Simulation summary

LDA gives the Al_{Zn} defect in ZnMgO2 (space group No. 129) (1 out of 8) a computed largest energy gap near the Fermi level of 1.747 eV and a computed HOMO-LUMO gap of 0.000 eV. As measured, Mg0.5Zn0.5O (alloy) has a band gap of 4.5 eV (film).